crystal, method, Hirshfeld charge of Rh in the first reactant [e], "Ge–H bond length (reacting bond, second reactant) [angstrom]", Mayer bond order of the reacting Ge-H bond in the second reactant, "q(Ge) (Hirshfeld, second reactant) [e]"
gas-phase oxidative addition Rh(MeCp) + GeH4 → RhH(GeH3)(MeCp), ωB97X-D3(BJ), 0.23, 1.53, 0.96, 0.24